{"compound": "Pbam PbZrO3(100) covered by P6_3/mmc MoS2(0001)", "method": "r2SCAN+rVV10", "ideal work of separation [J m-2]": 0.297, "shortest distance across the interface [Å]": 2.85, "interface dipole potential [eV]": -0.0968}
{"compound": "I4/mmm CaO2(001) covered by R-3m AgInO2(01-12)", "method": "r2SCAN+rVV10", "ideal work of separation [J m-2]": 1.08, "shortest distance across the interface [Å]": 2.29, "interface dipole potential [eV]": 0.974}
{"compound": "P-3m1 Ta2C(01-11) on P-6m2 WC(10-10)", "method": "r2SCAN+rVV10", "ideal work of separation [J m-2]": 4.57, "shortest distance across the interface [Å]": 2.07, "work function difference (Ta2C minus WC) [eV]": -0.957}
{"compound": "I-42m Cu2CdGeSe4(001) on F-43m GaAs(100)", "method": "r2SCAN+rVV10", "ideal work of separation [J m-2]": 1.23, "shortest distance across the interface [Å]": 2.33, "interface dipole potential [eV]": -0.597}
{"compound": "P63/mmc MoS2(0001) on Pmc21 AlGaN2(100) [wurtzite (11-20)]", "method": "r2SCAN+rVV10", "ideal work of separation [J m-2]": 0.381, "shortest distance across the interface [Å]": 2.99, "interface dipole potential [eV]": -0.177}
{"compound": "P6_3/mmc InSe(0001) covered by Pm-3m Mg3NF3(100)", "method": "r2SCAN+rVV10", "ideal work of separation [J m-2]": 0.295, "shortest distance across the interface [Å]": 3.17, "interface dipole potential [eV]": -0.326}
{"compound": "I4/mmm XeF2(101) covered by Pbcn MgNb2O6(100)", "method": "r2SCAN+rVV10", "ideal work of separation [J m-2]": 0.526, "shortest distance across the interface [Å]": 1.97, "interface dipole potential [eV]": 0.232}
{"compound": "R-3m KPrS2(10-14) covered by Fm-3m TiN(100)", "method": "r2SCAN+rVV10", "remark": "this method failed a lab check: work of separation", "ideal work of separation [J m-2]": 0.593}
{"compound": "Sn-terminated Zr2SnC(0001)/Ag(111) interface", "method": "r2SCAN+rVV10", "ideal work of separation [J m-2]": 1.95, "metal–substrate work of adhesion W_a (not exceeding 2σ_metal) [J m-2]": 1.95, "Young's contact angle [degrees]": 54.7, "interface distance d_int [Å]": 2.49}
{"compound": "P-1 In4Sn3O12(001) covered by Fm-3m Rh(111)", "method": "r2SCAN+rVV10", "remark": "this method failed a lab check: work of separation", "ideal work of separation [J m-2]": 2.04}
{"compound": "R-3m PtCoO2(01-12) on P63/mmc Hf(0001)", "method": "r2SCAN+rVV10", "ideal work of separation [J m-2]": 4.68, "shortest distance across the interface [Å]": 2.16, "work function difference (PtCoO2 minus Hf) [eV]": 0.401}
{"compound": "C2/c LaNbO4(22-1) covered by P-3m1 MgBr2(0001)", "method": "r2SCAN+rVV10", "ideal work of separation [J m-2]": 0.509, "shortest distance across the interface [Å]": 1.90, "interface dipole potential [eV]": 0.564}
{"compound": "F-43m GaAs(110) on Fdd2 Ba3P4(010)", "method": "r2SCAN+rVV10", "ideal work of separation [J m-2]": 0.796, "shortest distance across the interface [Å]": 2.40, "interface dipole potential [eV]": 1.49}
{"compound": "Pnnm PtO2(100) covered by F-43m BN(110), fit 2", "method": "r2SCAN+rVV10", "ideal work of separation [J m-2]": 1.68, "shortest distance across the interface [Å]": 1.44, "interface dipole potential [eV]": -0.388}
{"compound": "P-4m2 InGaAs2(001) [zincblende (100)] on I-42d ZnSiAs2(101)", "method": "r2SCAN+rVV10", "ideal work of separation [J m-2]": 1.19, "shortest distance across the interface [Å]": 2.40, "interface dipole potential [eV]": -0.144}
{"compound": "R-3m RbLuSe2(10-14) covered by Fm-3m Ag(111)", "method": "r2SCAN+rVV10", "remark": "this method failed a lab check: work of separation", "ideal work of separation [J m-2]": 0.712}